First-principles data

At the PBE0-D3(BJ)/SMD//B3LYP-D4 level, the HCl-assisted H2O2 oxidation of the Si-Si bond of the Si model cluster SiH2(OH)-SiH3 in aqueous solution (3 further explicit waters, etchant at 1 mol/L, its parts already together, multistep oxidation) (remark: this method missed its lab check; the change with temperature is unreliable) shows a lg(k/s⁻¹) per bond from Eyring theory at 80 °C and c(preassociated etchant) = 1 mol/L of -0.6.

At the PBE0-D3(BJ)/SMD//B3LYP-D4 level, the aqueous oxidation of the Si-Si bond of Si(BH3⁻)(SiH3)(OH)-SiH3 (a cluster model of silicon with boron) by peracetic acid (3 further explicit waters, etchant at 1 mol/L, one-step oxidation) (remark: this method missed its lab check) shows a log10 of the Eyring rate constant per bond (s⁻¹) at 25 °C and 1 M etchant of -2.0.

At the PBE0-D3(BJ)/SMD//B3LYP-D4 level, the In(OH)2(H2O)-OSn(OH)3 cluster (model of an In-, Ga-, Zn- or Sn-based oxide such as IGZO or ITO) undergoing In-O bond cleavage by HF2⁻ in aqueous solution (3 further explicit waters, etchant at 1 mol/L, a path on which the metal first binds the new group) (remark: this method missed its lab check; the change with temperature is unreliable; the metal has fewer neighbors than in many solids, so may react far more easily than its film; the metal may hold too few waters; ωB97M-V's barriers on metals are below measured ones; forms with a further bridge, which can be much lower, were left out) shows a log10 of the Eyring rate constant per bond (s⁻¹) at 80 °C and 1 M etchant of 5.7.

According to PBE0-D3(BJ)/SMD//B3LYP-D4, In–O bond cleavage by HF in the indium silicate cluster model In(OH)2(H2O)-OSi(OH)3 in aqueous solution (3 further explicit waters, etchant at 1 mol/L, a path on which the metal first binds the new group) (remark: this method missed its lab check; the change with temperature is unreliable; the metal has fewer neighbors than in many solids, so may react far more easily than its film; the metal may hold too few waters; ωB97M-V's barriers on metals are below measured ones; forms with a further bridge, which can be much lower, were left out) has a log10 of the Eyring rate constant per bond (s⁻¹) at 80 °C and 1 M etchant of 7.5.

At the r²SCAN-D4/SMD//B3LYP-D4 level, the aqueous reaction of H3PO4 with NbO(OH)2-NHNbO(OH)2 (a model cluster for the oxidised surface of niobium nitride) that breaks the Nb–N bond (3 further explicit waters, etchant at 1 mol/L, a path on which the metal first binds the new group) (remark: this method missed its lab check; the change with temperature is unreliable; the metal has fewer neighbors than in many solids, so may react far more easily than its film; the metal may hold too few waters; ωB97M-V's barriers on metals are below measured ones; forms with a further bridge, which can be much lower, were left out) shows a log10 of the Eyring rate constant per bond (s⁻¹) at 80 °C and 1 M etchant of 8.3 and a log10 of the Eyring rate constant per bond (s⁻¹) at 160 °C and 1 M etchant of 9.2.

According to r²SCAN-D4/SMD//B3LYP-D4, the aqueous cleavage of the Si-O bond of Si(CH3)F2-OSiH3 (a cluster model of a low-k organosilicate) by acid hydrolysis with H3O⁺ (3 further explicit waters, etchant at 1 mol/L, associative path) (remark: this method missed its lab check; the change with temperature is unreliable; probably too high, as the hydronium must stay beside the bond) has a log10 of the Eyring rate constant per bond (s⁻¹) at 80 °C and 1 M etchant of -2.1 and a log10 of the Eyring rate constant per bond (s⁻¹) at 160 °C and 1 M etchant of -1.3.

At the r²SCAN-D4/SMD//B3LYP-D4 level, the aqueous cleavage of the In-N bond of In(OH)F(H2O)-NHIn(OH)2(H2O) (a cluster model of InN) by F⁻ (3 further explicit waters, etchant at 1 mol/L, a path on which the metal first binds the new group) (remark: this method missed its lab check; the metal has fewer neighbors than in many solids, so may react far more easily than its film; the metal may hold too few waters; ωB97M-V's barriers on metals are below measured ones; forms with a further bridge, which can be much lower, were left out) shows a log10 of the Eyring rate constant per bond (s⁻¹) at 25 °C and 1 M etchant of 1.0.

According to r²SCAN-D4/SMD//B3LYP-D4, oxidation of the Si-Si bond of cluster-model silicon, SiH3-SiH3, by the HO2⁻ ion in water (1 further explicit water, etchant at 1 mol/L, multistep oxidation) (remark: this method missed its lab check; the change with temperature is unreliable; with so few waters the barrier may be far off) has a log10 of the Eyring rate constant per bond (s⁻¹) at 80 °C and 1 M etchant of 8.1.

According to ωB97M-V/C-PCM//B3LYP-D4, the aqueous cleavage of the Si-O bond of Si(CH=CH2)(CH3)2-OSiH3 (a cluster model of a silylated oxide or low-k film) by H3PO4 (3 further explicit waters, etchant at 1 mol/L, direct path with no adduct) (remark: this method missed its lab check; the change with temperature is unreliable) has a log10 of the Eyring rate constant per bond (s⁻¹) at 80 °C and 1 M etchant of -4.4 and a log10 of the Eyring rate constant per bond (s⁻¹) at 160 °C and 1 M etchant of -3.0.

At the LC-ωPBE-D3(BJ)/SMD//B3LYP-D4 level, the aqueous cleavage of the Zn-O bond of Zn(OH)(H2O)2-OZn(OH)(H2O)2 (a cluster model of an oxide of In, Ga, Zn or Sn, such as IGZO or ITO) by HO2⁻ (keeping its O-O bond) (3 further explicit waters, etchant at 1 mol/L, a path on which the metal first binds the new group) (remark: this method missed its lab check; the change with temperature is unreliable; the metal has fewer neighbors than in many solids, so may react far more easily than its film; the metal may hold too few waters; ωB97M-V's barriers on metals are below measured ones; forms with a further bridge, which can be much lower, were left out) shows a log10 of the Eyring rate constant per bond (s⁻¹) at 80 °C and 1 M etchant of 8.4.

At the ωB97M-V/C-PCM//B3LYP-D4 level, aqueous hydrolysis of the silicon–nitrogen bond by H2O in silicon nitride modeled as the SiF3-NHSiH3 cluster (1 further explicit water, in pure water, associative path) (remark: this method missed its lab check; the change with temperature is unreliable; ωB97M-V's Si-N barriers are far below those from measured etch rates) shows a lg(k/s⁻¹) per bond from Eyring theory in pure H2O at 80 °C of 1.5 and a lg(k/s⁻¹) per bond from Eyring theory in pure H2O at 160 °C of 2.0.

At the r²SCAN-D4/SMD//B3LYP-D4 level, the aqueous Ge–O cleavage reaction between F⁻ and Ge(OH)3-OSiH3 (a molecular model of the oxide of SiGe) (6 further explicit waters, etchant at 1 mol/L, associative path) (remark: this method missed its lab check; the change with temperature is unreliable) shows a log10 of the Eyring rate constant per bond (s⁻¹) at 80 °C and 1 M etchant of 5.4.